DFT results

Q: What does LAK on r2SCAN geometries give for an O vacancy (charge +1; the missing O was bonded to 2 Ga and 1 Zn; nearest metals Ga at 1.7 Å, Ga at 1.8 Å, Zn at 2.1 Å, Zn at 3.1 Å and Ga at 3.3 Å) in a-GaZnO (Ga:Zn = 2:1) (remark: not checked against measurements; a learned potential made the glass; this form is never the stable one in HSE06)?
A: The standard deviation of the complete electron paramagnetic resonance line shape from hyperfine coupling to indium, gallium and hydrogen nuclei is 70.0 mT, the standard deviation of the full EPR spectrum due to In, Ga and H hyperfine splittings excluding the largest-contributing nucleus is 18.7 mT and the PR_spin (fraction of cell, ≈170 atoms) is 0.043.